First-principles data

With N12, we obtain for the (110) face of GaNiPtRh (F-43m, cubic) (8.4 Å thick) (remark: doubtful: it includes the strain energy of another functional's geometry) a γ_surf of 1.78 J/m2.